When famatinite Cu3SbS4 (I-42m, tetragonal) is calculated with DFT (r2SCAN), the D(E) averaged from about 0.4 eV below to about 0.4 eV above E_F is 0.239 states/eV per atom.
When ScPS4 (P-1, triclinic) is calculated with vdW-DF2, the atomic volume is 24 Å³/atom.